Computed values

clean rutile TiO₂(110), surface Ti atom (bonded to 5 O, and to C of the adsorbate; 0.9 Å below the adsorbate-free surface's top heavy atom) beside the adsorbed product of the step InMe3 → InMe2* + Me*, areal coverage of 0.87 per square nanometer by r2SCAN ΔSCF on r2SCAN+rVV10 geometries (remark: its lab check passed, but had no case like this; its calibration, in a metal, may not carry over; the product may have lower forms; less sure, as electrons probably drifted into a level that the hole pulls down; less sure for a transition metal in a compound) → Ti 2p3/2 core-level binding energy (CLBE, from the surface's pre-adsorption vacuum level, aligned to one measured peak) 463.42 eV
clean NiSi(010) surface (indexed in Pnma with b as the shortest axis), Ti atom (in Br3Ti; bonded to 3 Br, and to 3 Ni and Si of the surface) of reacted TiBr4 (split into Br3Ti (on Ni and Si) and Br (on Si)), areal coverage of 0.89 per square nanometer by RPBE ΔSCF on r2SCAN+rVV10 geometries (remark: its lab check passed, but had no case like this; the thin slab distorts; the surface is metastable, as it has a lower form; its calibration, in a metal, may not carry over; other products may be lower; less sure for a transition metal in a compound) → BE(Ti 2p3/2) relative to the Fermi edge with single-line experimental calibration 454.77 eV
bare C54-phase TiSi₂(001), surface Ti atom (bonded to H and 8 Si, and to C and Al of the adsorbate; level with the adsorbate-free surface's top heavy atom) beside reacted AlHMe2 (split into C2H6Al (on Si and Ti) and H (on Si and Ti)), areal coverage of 0.64 per square nanometer by PBEsol ΔSCF on r2SCAN+rVV10 geometries (remark: its lab check passed, but had no case like this; the thin slab distorts; the surface is metastable, as it has a lower form; its calibration, in a metal, may not carry over; other products may be lower) → BE(Ti 2p3/2) relative to the Fermi edge with single-line experimental calibration 453.92 eV
TiN(111)–Hf₀.₅Zr₀.₅O₂–TiN(111) sandwich structure with Hf₀.₅Zr₀.₅O₂ in the orthorhombic phase, Ti atom (bonded to 1 H at 1.82 Å and 3 N at 2.05 to 2.11 Å; bonded to the added H; in the electrode's outer plane that the polarization points towards) at interstitial H (1.8 Å into the orthorhombic Hf0.5Zr0.5O2 from the electrode's outer plane that the polarization points towards) in a stack by r2SCAN ΔSCF (remark: atoms' shifts narrowly missed their lab check; one small model of the interface; the stack's own moments are left out) → Ti 2p3/2 XPS peak position in binding energy (E_F = 0, calibrated to one measured peak) 454.63 eV, Ti 2p BE shift vs. the mean BE inside the defect-free electrode -0.48 eV